Calculated properties

VSb2 (I4/mcm), -3% biaxial strain in the (110) plane | WC | calculated energy gap: 0.00 eV
monoclinic CuHg2GaTe2S2 (C2, #5) | LAK (remark: doubtful: it includes the strain energy of another functional's geometry) | E_f: -0.27 eV atom⁻¹
monoclinic Pb6S2SeTe3 (C2/m, #12) | r2SCAN meta-GGA | a-axis length: 7.704 angstrom | b lattice parameter: 13.34 angstrom | lattice parameter c: 7.692 angstrom | ρ_calc: 7.885 g/cm³ | mean nearest-neighbor separation: 3.080 angstrom | β (conventional cell): 109.5 °
trigonal Ti2S2SeTe (P3m1, #156) | r2SCAN+rVV10 (remark: without LO-TO splitting) | top zone-centre optical mode: 370 1/cm
trigonal Be3ZnS3Se (P3m1, #156) | mTASK | conduction-band effective mass: 0.54 m0
orthorhombic Al3P2As (Imm2, #44) | MS0 | volume per atom: 21.4 Å3/atom
In2Al5As7 (R3m) | r2SCAN meta-GGA | E_f: -0.54 eV atom⁻¹
tetragonal VIr5 (P4/mmm, #123) | r2SCAN+rVV10 | electronic density of states near the Fermi level (within about 0.2 eV): 0.835 states/eV per atom